tetragonal RhCaBN (space group P4/nmm); DFT (r2SCAN); ΔEf: -1.0 eV per atom